Calculated properties

Q: What does vdW-DF give for tetragonal Ti2VN3 (titanium vanadium nitride) in I4/mmm?
A: The electronic density of states near the Fermi level (within about 0.2 eV) is 0.599 states/eV per atom.

Task: estimate the PBE result for In2GaAlO6 in P-6m2.
Answer: theoretical largest gap near E_F 1.904 eV and theoretical E_LUMO − E_HOMO 1.904 eV

Task: estimate the PET-OMat-S (machine-learned potential) result for the (11-20) surface of trigonal GaInAsSb in P3m1 (d_slab = 4.3 Å).
Answer: γ_surf 0.34 J m⁻²

Task: estimate the r2SCAN result for the (100) surface of t-ZrO2 (d_slab = 9.0 Å).
Answer: EA 1.86 eV
As measured, ZrO2 (phase not stated) has an electron affinity of 2.5 eV.